Calculated properties

CCSD(T)//ωB97X-D3(BJ) run on dissociative electron capture by gaseous SiH(OH)2 to form the SiH(OH)⁻ anion and neutral OH (remark: not checked against measurements) finished: thermochemical threshold energy at 0 K = 3.62 eV
r2SCAN+rVV10//rev-vdW-DF2 run on breakdown of CH3N(CH)CH already adsorbed on nickel (111) into CH3NCH* and CH* (remark: the same calculation in rev-vdW-DF2 missed its lab check) finished: activation barrier from the adsorbed reactant = 0.71 eV
ωB97M-V//ωB97X-D3(BJ) run on gaseous Si(NCO)4, name: tetrakis(isocyanato)silane finished: change in the cation's energy on relaxing from the neutral's geometry = -0.43 eV
rev-vdW-DF2 run on Al3Ta (I4/mmm), (213) facet, outer planes as cut: Al/Al/Ta/Al at depths of 0.0/0.4/0.7/1.1 Å, axes: 3.8 × 3.8 × 8.6 Å (remark: not checked against measurements) finished: work function = 4.3 eV [experiment: Al3Ta (phase not stated): work function 3 eV (1500 K, approximate)]
r2SCAN-D4//PBE0-D3(BJ) run on gas-phase reaction Zr(iBu)4 → Zr(iBu)3 + iBu (remark: not checked against measurements) finished: bond dissociation enthalpy at 298 K = 277.9 kJ/mol
ωB97M-V//r2SCAN+rVV10 run on amorphous-phase Al2O3, θ(F) = 7.2 nm⁻², reaction Al* + F* + SiCl4(g) → AlCl* + SiFCl3(g) at a top Al atom (originally bonded to 2 O and 2 F), periodic surface cell, 1.11 nm² in area (remark: not checked against measurements; one patch of a glass that a learned potential made; the surface is metastable, as it has a lower form) finished: reaction energy of the ligand's uptake = -0.32 eV
HSE06 on r2SCAN+rVV10 geometries run on free-standing (110) slab of monoclinic (P21/c) HfO2 with 4 cation layers, bare surfaces (remark: not checked against measurements; the k-mesh can miss a band edge) finished: electron affinity (from the bulk band edge, mean of both faces) = 1.26 eV
r2SCAN + harmonic transition-state theory run on TiAl3 (I4/mmm), Cl interstitial migration, transport along [001], the axis of lowest mobility (remark: not checked against measurements; most of the impurity would be trapped at vacancies, so a measured diffusivity would be lower) finished: log10 of the diffusivity in m²/s (100 °C) = -13.3, log10 of the diffusivity in m²/s (400 °C) = -10.0, log10 of the diffusivity in m²/s (800 °C) = -8.5, activation energy of diffusion (Arrhenius slope at 400 °C) = 0.54 eV, log10 of the diffusion prefactor D0 in m²/s (400 °C) = -5.9
transition-state theory on optB88-vdW//r2SCAN+rVV10 run on clean Mo(110), reaction [C2H5O]* + Mo(NtBu)2(NMe2)2 → NMe2* + [C2H5O]Mo(NtBu)2(NMe2) (Mo(NtBu)2(NMe2)2 = bis(tert-butylimido)bis(dimethylamido)molybdenum) at a full inhibitor layer of ethanol (bound by EtOH → C2H5O* + ½ H2; 5.9 per nm²), surface cell area 1.54 nm², p = 10 Pa (remark: not checked against measurements; the separated products may be too high; with estimated vibrations) finished: log10 of the rate constant of desorption of the gaseous product in s⁻¹ (250 °C) = 10.9
r2SCAN meta-GGA run on reduced-density amorphous InGaZnO4 (ρ = 5.53 g cm⁻³), Ga atom (bonded to 4 O; 3.01 Å from the defect) at an O vacancy holding one H (charge -1; as H on metal; the missing O was bonded to 4 In; nearest metals In at 1.9 Å, In at 2.0 Å, In at 2.5 Å, In at 2.7 Å and Ga at 3.6 Å) (remark: such values missed their lab check; a learned potential made the glass; metals trap two of the electrons, and in HSE06 such forms are almost never as stable as charge +1; includes a lasting rearrangement of the glass) finished: quadrupole coupling C_Q of ⁷¹Ga = 11.6 MHz, field-gradient asymmetry η = 0.86
r2SCAN-D4//ωB97X-D3(BJ) run on gas-phase dissociative electron attachment e⁻ + mmp → CH3OCH2C(CH3)2⁻ (as loosely held pieces) + O, parent molecule: 1-methoxy-2-methyl-2-propoxyl radical (remark: not checked against measurements) finished: thermochemical threshold energy at 0 K = 3.07 eV
optB88-vdW//rev-vdW-DF2 run on surface reaction CCHCHCHC_ads → CCHCHCC_ads + H_ads on RhAl(110), Al/Rh termination (remark: the same calculation in rev-vdW-DF2 missed its lab check) finished: activation barrier from the adsorbed reactant = 1.79 eV